First-principles data

With LAK on r2SCAN geometries, we obtain for F-43m CdTe containing 4.5×10²⁰ cm⁻³ of Na_Cd defects (3.12% of Cd sites) (periodic doping, neutral charge state, lattice vectors held at pristine r2SCAN+rVV10 values, SOC off) (remark: not checked against measurements) an εv − εF for the undoped host with a jellium background at matched hole concentration of 0.125 eV.